Computed values

With HSE06-D3//r²SCAN+rVV10, we obtain for adsorption of N2 on bare hexagonal La2O3(0001) (adsorbed without dissociation, 0.83/nm²) an adsorption energy (negative if bound) of -0.23 eV.
Calculations on interstitial O near the interface of SiO2 on the polar faces of 4H-SiC (model 3) (0.7 Å into the amorphous SiO2 from interface 1, the Si face, (0001), of 4H-SiC against SiO2, bonded to 1 C + 1 Si at charge +2, bonded to 2 Si at charge -2) with HSE06 (remark: one site in one model; one charge is only metastable; a charge may be bound only by the small cell; this method missed its lab check) yield an E_opt(-1 → 0) above EV of 4H-SiC of 3.34 eV, a reorganisation energy released in charge state 0 after vertical charge transition from -1 of 0.25 eV and a ΔQ (0/-1) of 1.0 amu^½ Å.
With binary-encounter-Bethe (BEB) theory on G0W0 levels//ωB97X-D3(BJ), we obtain for gaseous Pt(C2H4)(CO)2 (name: dicarbonyl(ethylene)platinum) (remark: not checked against measurements) a total electron ionization (EI) cross-section maximum of 18.6 Å² and a position of the maximum in the electron ionisation cross-section of 79 eV.
Calculations on the band of the bend of OH bonded to Si (mixed with the Si-O stretch of OH bonded to Si; the higher in wavenumber of 2 such; one mode per cell) at the reacting site before the step O-H* + O-SiCl3* → (O)2SiCl2* + HCl (earlier: SiCl4 binds at O-H and loses Cl as HCl) on amorphous SiO2 slab bearing 4.1 OH per square nanometer of surface (1.5 nm² surface cell) with r²SCAN+rVV10 (remark: one small patch, and a learned potential made the glass) yield a relative weight of the specified vibration in the band of 50 %.
Calculations on an O atom (neighbours Ga at 1.88 Å (which has 4 O), Zn at 2.01 Å (4 O), In at 2.38 Å (6 O), In at 2.51 Å (6 O); 3.45 Å from the defect) at an O vacancy holding one H (charge 0; as H on metal; the missing O was bonded to 4 In; nearest metals In at 2.1 Å, In at 2.1 Å, In at 2.1 Å, In at 2.6 Å and In at 2.9 Å) in amorphous multicomponent oxide with In, Ga and Zn cations in a mole ratio of 3:2:1 with r2SCAN (remark: a learned potential made the glass; it may ionize in a larger cell; this form is never the stable one in HSE06) yield a site-projected s spin magnetisation (PAW sphere) of 0.010 electrons and a np↑ − np↓ within the atomic PAW sphere of 0.085 electrons.
With r²SCAN ΔSCF on r²SCAN+rVV10 geometries, we obtain for an N atom (in C3H9AlN; bonded to 3 C and Al) of reacted AlH3(NMe3) (split into C3H11AlN (on Ir and O) and H (on Ir)) on (2×2) phase of fcc-site O on Ir(111) at 1/4 ML coverage (coverage = 0.98/nm2) (remark: its lab check passed, but had no case like this; other products may be lower; the hole is probably overscreened in this small cell) a N 1s core-level binding energy relative to EF (calibrated against one experimental peak) of 401.59 eV.
With DD-PBE0 on HSE06 geometries, we obtain for the point defect Os_Ga in alpha-GaN (charge +2, spin 1/2, about Cs symmetry, nucleus: Ga with 4 N at 1.91 to 2.06 Å, 3.17 Å from the atom with the most spin, mean of 2 alike) a ⁶⁹Ga quadrupole coupling constant of 36.5 MHz and a spin-up minus spin-down electron count in the atom's Voronoi cell of 0.012 electrons.
With ωB97M-V/SMD//B3LYP-D4, we obtain for the transition state of the second step of aqueous silicon–nitrogen bond cleavage by HF2⁻ in the silicon nitride model compound SiF3–NHSiH3 (6 further explicit waters, etchant at 1 mol/L, associative path; at this point: 4 H transfers) a Si-N Wiberg bond order (bond to the leaving group) of 0.74, an IAO charge on the central Si atom of 1.97 e and an intrinsic atomic orbital (IAO) charge of the departing nitrogen of -1.19 e.